First-principles data

| compound | space group | case | theory | remark | result |
|---|---|---|---|---|---|
| monoclinic AgO2Sr | C2/m | (110) surface plane, film 20.0 angstroms in thickness | MACE-MPA-0 (machine-learned potential) | - | specific surface energy 0.96 J/m2 |
| La2ScIr4Sb3 | C222 | - | optB86b-vdW | - | mean density of states in a window of roughly ±0.4 eV centred on EF 0.649 states/eV per atom |
| Rb3CoH6 | Fm-3m | neutral Co vacancy, 40-atom cell, from the pure elements | LDA | doubtful: it includes the strain energy of another functional's geometry | formation enthalpy 3.71 eV |
| K8Na3Tl13 | R-3m | - | PET-OMat-S (machine-learned potential) | - | enthalpy of formation -0.16 eV per atom |